Q: What does DD-r²SCAN give for tantalum hopping between interstitial positions in θ-aluminum(III) oxide (C2/m, #12) (path: the lowest for long-range travel along one line, charge +2) (remark: a rival form or path lies close; the supercell may bias an open shell's anisotropy; not checked against measurements)?
A: The slope of the migration barrier with tensile biaxial strain in the (001) plane is 6 meV/% and the slope of the migration barrier with tensile strain under uniaxial stress along [100] is -58 meV/%.

Task: estimate the r2SCAN result for Mn migration by the interstitial mechanism in MgO (Fm-3m) (path: the lowest for long-range travel, charge +2) (remark: a rival form or path lies close; the supercell may bias an open shell's anisotropy; not checked against measurements).
Answer: slope of the migration barrier with tensile biaxial strain in the (001) plane (minimum over orientations) -301 meV/%, slope of the migration barrier with tensile biaxial strain in the (001) plane (maximum over orientations) 145 meV/%, slope of the migration barrier with tensile strain under uniaxial stress along [110] (minimum over orientations) -155 meV/% and slope of the migration barrier with tensile strain under uniaxial stress along [110] (maximum over orientations) 69 meV/%

Q: What does PBEsol give for iron hopping between interstitial positions in sinoite (disilicon dinitride oxide) (path: the lowest for long-range travel along one line, charge +2) (remark: the supercell may bias an open shell's anisotropy; not checked against measurements)?
A: The slope of the migration barrier with tensile biaxial strain in the (001) plane is -147 meV/% and the slope of the migration barrier with tensile strain under uniaxial stress along [100] is 12 meV/%.